Computed values

orthorhombic ZnTi6N4 (#63) by r2SCAN → bulk modulus 215 GPa
monoclinic KNa2GdI6 (#5) by r2SCAN+rVV10 → shear modulus 6 GPa, Young's modulus 14 GPa
triclinic LaNi4(AsO3)(AsO5)(AsO4) (#1), (1 0 1) face by r2SCAN+U+rVV10 → surface energy 0.9 J/m²
monoclinic Ta2V3C4 (#12), point defect H_i by r2SCAN (remark: in a cell of 18 atoms) → binding energy of one added H atom 0.03 eV, volume that one added H atom takes up 0.9 Å³